DFT results

DFT (PBEsol) predicts that the C40 VSi2(0001) / 7 atomic planes of Ta-terminated rock-salt TaN(111) / C40 VSi2(0001) junction (listed from the bottom up, matched at 3:7:3 surface cells, strained by up to 3.1%, each crystal's close-packed rows turned from the last one's by 18° then 18°) (remark: the same calculation in r2SCAN missed its lab check; an idealized interface) has an interfacial work of adhesion between the TaN and the underlying VSi2 of 5.02 J m-2.